DFT results

CoFe2O4 (Imma) | revPBE | spin moment of Co 2.42 μB | spin moment of Fe 3.55 μB